DFT results

crystal	system	method	remark	shortest Al-Cu distance [Å]	Bader charge of the Al solute [e]	expansion normal to the boundary, relative to the clean one [Å]
Al at the Σ27 (115)[1-10] symmetric tilt grain boundary in fcc Cu	substituting for Cu, 1.0 solute atoms per nm²	r2SCAN	may depend on the cell's size	2.54	1.55	0.01